Simulation summary

Calculations on a neutral Ca-on-Pt antisite (13-fold site) in Ba2CaPt7B2 [C2/m] (36-atom cell) with LDA yield a density of states within about 0.4 eV of the Fermi energy of 0.307 states/eV per atom.
With GGA-PBEsol, we obtain for a substitutional aluminum impurity at the zinc site in ordered Mg0.6Zn0.4 [C2/m] (1 of 12 replaced) a ΔE_sub of 0.30 eV.
With r2SCAN+D3(BJ), we obtain for a neutral S vacancy in Hf3Sn2S2Se8 [P-3m1] (45-atom cell, from the pure elements) a formation energy of 1.74 eV.
With GGA-PBEsol, we obtain for a substitutional yttrium impurity at the strontium site in Sr2OsO6 [P-3] (1 of 6 replaced) a theoretical largest Eg near the Fermi energy of 1.050 eV and a theoretical HOMO-LUMO gap of 0.000 eV.
Calculations on Pd3NiGe4 [Pm] with LDA yield a density of states within about 0.4 eV of the Fermi energy of 0.308 states/eV per atom.
Calculations on MgZr3Pt2PdAl2 [Amm2] with HSE (remark: doubtful: it includes the strain energy of another functional's geometry) yield a formation energy of -1.00 eV atom⁻¹.
With GGA-PBEsol, we obtain for CsRb3Pd2H4 [Amm2] (remark: doubtful) a static dielectric constant of 10.3.
Calculations on Lu2S2Te [Immm] with r2SCAN+D3(BJ)-ATM+SOC yield a theoretical band gap of 2.00 eV.
Calculations on a substitutional scandium impurity at the barium site in ordered Ba0.5Ca0.5O [Pnma] (1 of 8 replaced) with r2SCAN+D3(BJ) yield a total spin magnetic moment of the cell of 1 Bohr magnetons and a maximum site-projected spin moment of 0.065 Bohr magnetons.
Calculations on a (110)-oriented surface of Rh2NiAl [Fm-3m] (8.3 Å thin film) with r²SCAN yield a specific surface energy of 2.14 J/m².
With GGA-PBEsol, we obtain for a neutral He interstitial in RbGeVCl6 [P312] (27-atom cell, from the pure elements) a formation energy of 0.05 eV.
Calculations on Ba4Sr3MgSi4 [Pm] with MACE-MPA-0 (machine-learned potential) yield a formation energy of -0.34 eV atom⁻¹.
With r2SCAN+D3(BJ)-ATM+SOC, we obtain for ZrTi3V2C6 [C2/m] (remark: doubtful: it includes the strain energy of another functional's geometry) a formation energy of -0.85 eV atom⁻¹.
In the lab, Al2O3 (α (corundum), R-3c) shows a band gap of 9.0 eV (approximate value). Calculations on Al2O3 [C2/c] with TASK yield a theoretical minimum direct band gap of 7.464 eV.
With r2SCAN+rVV10, we obtain for CrAg3Se4 [P-43m] (remark: doubtful: it includes the strain energy of another functional's geometry) a formation energy of -0.14 eV atom⁻¹.
With LDA, we obtain for P substituting for S in Mg4STe3 [Pmm2] (1 in 4) (remark: doubtful: it includes the strain energy of another functional's geometry) a ΔE_sub of 3.12 eV.
Calculations on Cs2LaBiSe4 [P2/m] with TM yield a formation energy of -1.35 eV atom⁻¹.
Calculations on Al substituting for Ga in In6Ga2PtO8 [Fm-3m] (1 in 4) with SG4 yield a theoretical largest Eg near the Fermi energy of 0.715 eV and a theoretical HOMO-LUMO gap of 0.715 eV.
With r²SCAN, we obtain for a substitutional indium impurity at the zirconium site in ZrSi2 [C2/c] (1 of 10 replaced) a ΔE_sub of 5.11 eV.
With r²SCAN, we obtain for a substitutional tantalum impurity at the titanium site in TiRhPdCu [Pmmm] (1 of 8 replaced) a ΔE_sub of 1.07 eV.
With HSE, we obtain for a (010)-oriented surface of ordered Bi2Se0.5Te2.5 [C2/m] (8.7 Å thin film) a theoretical minimum direct band gap of 0.580 eV.
With r²SCAN, we obtain for Zr3Zn3N [Fd-3m] an a of 12.08 Å.
With GGA-PBEsol, we obtain for MoRh8 [I4/mmm] an average volume per atom of 13.7 Å3/atom.
With GGA-PBEsol, we obtain for SrPt6Ga4 [P-6m2] a density of states within about 0.4 eV of the Fermi energy of 0.362 states/eV per atom.